## hexagonal lanthanum sesquioxide, F(O)-Ge(La), charge -1, spin 1/2, on the O site with 4 La at a mean 2.39 Å, about C1 symmetry, nucleus: Ge with 2 O at 1.93 to 1.99 Å and 1 La at 3.24 Å, part of the defect and with the most spin
r²SCAN on HSE06 geometries results
remark: this charge is never the stable one
Voronoi atomic spin population ρ: 0.479 electrons

## the reaction Mo((CH3)3CN)2(N(CH3)2)2* → Mo((CH3)3CN)2(N(CH3)2)* + N(CH3)2* on Mo(321) precovered with 5.4 Al per nm², 1.67 nm² cell
harmonic transition-state theory on rev-vdW-DF2 results
remark: this method missed its lab check on clean surfaces' barriers; may be too fast, as any rise to the separated fragments isn't counted
log10 of the forward rate constant in s⁻¹ at 200 °C: 12.6
log10 of the forward rate constant in s⁻¹ at 300 °C: 12.7
log10 of the forward rate constant in s⁻¹ at 400 °C: 12.9
common logarithm of the reaction probability per molecule striking the surface from the gas at 300 °C: 0.0